Ti3Rh2Pd [P4/mmm] by HSE06 => density of states within about 0.2 eV of the Fermi energy 0.428 states/eV per atom, spin polarisation in the vicinity of the Fermi level 33.66 %, maximum local spin moment 0.920 Bohr magnetons
Al7P2Sb5 [R3m, no. 160] by PET-MAD-S 1.6+D3(BJ) (machine-learned potential) => c44 28.77 GPa, Poisson's ratio (Hill) 0.274, Vickers hardness predicted by an empirical model 4.730 GPa, polycrystalline longitudinal sound velocity 5.104 km s⁻¹, polycrystalline transverse sound velocity 2.847 km s⁻¹, Debye temperature (elastic) 317.0 K
La3Sb2Te [P-3m1, no. 164] by PBEsol => c33 79.98 GPa, c44 50.88 GPa, intraband plasma frequency ωp (isotropic average) 3.412 eV, ωp (basal plane) 3.437 eV, ħω_p,c 3.361 eV, orientationally averaged ρλ figure of merit 26.91 10⁻¹⁶ Ω m²
HfCoP [P-62m, no. 189] by r2SCAN => heat of formation -1.00 eV/atom